W (space group Pm-3n), interstitial He, lowest-energy site, He coordinated by 4 W by r2SCAN meta-GGA -> lowest of the three local vibrational mode energies of He (host atoms fixed) 52 meV, energy quantum of the second-highest of the three localised helium vibrations with the host held fixed 52 meV, highest vibrational mode energy ħω of He (host atoms fixed) 84 meV
HfN (space group Fm-3m), interstitial He, most stable site, He next to 4 N and 4 Hf by r2SCAN meta-GGA -> lowest of the three local vibrational mode energies of He (host atoms fixed) 93 meV, energy quantum of the second-highest of the three localised helium vibrations with the host held fixed 93 meV, highest vibrational mode energy ħω of He (host atoms fixed) 93 meV